Calculated properties

crystal	case	theory	remark	O 1s binding energy shift without final-state effects, relative to the O average in the defect-free film [eV]	O 1s binding energy shift without final-state effects, relative to the same atom in the absence of the defect [eV]
amorphous InGaZnO4	O atom (bonded to 1 Ga and 3 Zn; 2.92 Å from the defect) at an O vacancy holding one H (charge +1; as H on metal; the missing O was bonded to 3 In and 1 Zn; nearest metals Zn at 1.8 Å, In at 2.2 Å, In at 2.3 Å, In at 2.5 Å and Zn at 3.0 Å)	DFT (r2SCAN)	not checked against measurements; a learned potential made the glass; without the cell's charged background, about 0.2 eV higher per unit of positive charge; with the core hole its sign may differ	0.89	0.11